Calculated properties

compound & symmetry & method & result \\
\hline
C6H6N9Na3O3 & #190 & r²SCAN+rVV10 & mean net atomic charge of Na from Bader analysis 0.89 e; mean net atomic charge of C from Bader analysis 1.70 e; mean net atomic charge of O from Bader analysis -1.27 e; mean net atomic charge of N from Bader analysis -1.41 e; mean net atomic charge of H from Bader analysis 0.61 e \\
La5Pt2 intermetallic & #15 & r2SCAN & La 5d partial density of states at the Fermi level per eV per La atom 1.13; La 4f partial density of states at the Fermi level per eV per La atom 0.12; Pt 5d partial density of states at the Fermi level per eV per Pt atom 0.15 \\
Ca9Ga10Nb2O42Si6 & #1 & r2SCAN & valence band edge splitting ΔEv between spin channels 0.01 eV; E_CBM(opposite spin) − E_CBM 3.34 eV \\
Al2MgSeTe3 & #1 & r²SCAN+rVV10 shifted to the HSE06 gap & n(0) 2.49; ε_inf 6.19; refractive index n (λ = 589 nm) 2.67; zero-frequency electronic birefringence Δn(0) 0.025; 589 nm birefringence 0.041; Abbe number (νd) 11 \\